First-principles data

| crystal | symmetry | method | remark | result |
|---|---|---|---|---|
| MgCu2Cs2Br6 | C2/m, No. 12 | r²SCAN+rVV10 | - | Cs 5p orbital occupancy per atom 6.0; barycentre of the filled part of the Cs 5p band referenced to the valence band edge Ev -7.97 eV; Cu 3d orbital occupancy per atom 9.8; barycentre of the filled part of the Cu 3d band referenced to the valence band edge Ev -0.95 eV; Br 4p orbital occupancy per atom 5.7; barycentre of the filled part of the Br 4p band referenced to the valence band edge Ev -2.95 eV |
| KSbO3 | Pn-3 | r²SCAN + SOC | - | spin-splitting energy ΔE (VB) 0.00 meV; linear-in-k valence-band spin-splitting parameter 0.00 eV Å; spin splitting ΔCB 0.00 meV; conduction-band spin-splitting coefficient α 0.00 eV Å |
| NbHf3O | Pm-3m, No. 221 | r²SCAN | - | ωp 4.62 eV; rms electron group velocity at EF 5.44 ×10⁵ m/s; ρ·λ 12.9 ×10⁻¹⁶ Ω m² |
| BaPt2Bi2 | P21/m | HSE | - | calculated energy band gap 0.0 eV |
| SnTl3Na3O8 | R-3m, No. 166 | r²SCAN | - | shortest Sn–O bond length 2.09 Å; shortest Tl–O bond length 2.27 Å; shortest Na–O bond length 2.45 Å |
| VLi4F7 | F-43m, No. 216 | r²SCAN+U | - | effective density of states for holes at T = 300 K 2e+21 cm⁻³; spacing between the uppermost valence band and the next one of like spin 0.00 eV |
| nickelbischofite (NiCl2·6H2O) | - | r²SCAN+U+rVV10 | - | maximum spin moment within an atomic sphere 1.71 μB |
| C4H3KN2O2S | P2/c, No. 13 | r²SCAN+rVV10 | - | energy separation ΔE to the next valence band 0.00 eV |
| In5RhHo | P4/mmm, No. 123 | r²SCAN | metallic, and in good metals electrons carry most of the heat | electronic thermal conductivity LσT at 300 K (Wiedemann–Franz) 51 W/(m·K); B/G ratio 2.08; longitudinal wave velocity 3.87 km s⁻¹; shear-wave speed cs 2.10 km s⁻¹; average elastic wave velocity vm 2.34 km s⁻¹; TD 246 K; minimum lattice thermal conductivity κ_min 0.56 W/(m·K) |
| NbNi15Sn4 | P4/mmm | r²SCAN | - | Nb 4d orbital occupancy per atom 4.3; occupied Nb 4d band center relative to the Fermi level -3.71 eV; Ni 3d orbital occupancy per atom 8.9; occupied Ni 3d band center relative to the Fermi level -2.02 eV; Sn 5s orbital occupancy per atom 1.5; occupied Sn 5s band center relative to the Fermi level -8.72 eV |
| ScZrFe2 | Fm-3m | r²SCAN | - | ωp 3.16 eV; rms electron group velocity at EF 2.35 ×10⁵ m/s; ρ·λ 12.7 ×10⁻¹⁶ Ω m² |
| Ti4Cr2In5 | P2/m | r²SCAN | - | average Bader charge of Ti 1.02 e; average Bader charge of Cr -0.77 e; average Bader charge of In -0.51 e |
| Hf2WO4(PO4)2 | Pbcn | r²SCAN | - | V/N 16 Å3/atom |
| SrCe2Se2F4 | I4/mmm | r²SCAN | - | me* (∥ ab) 4.0 m0; electron effective mass me* along the c direction 38 m0 |
| Sc3Rh2In3 | P-62m | r²SCAN | - | main component Vzz of the EFG tensor at Sc 3.78 ×10²¹ V/m²; ηQ(Sc) 0.22; abs(CQ) for Sc 20.1 MHz; highest Sc NQR frequency 4.29 MHz; main component Vzz of the EFG tensor at Rh 8.08 ×10²¹ V/m²; ηQ(Rh) 0.00 |
| C21H44LiN3Si2 | P1, No. 1 | r²SCAN+rVV10 | - | calculated smallest valence-to-conduction band separation at the same k-point 3.89 eV |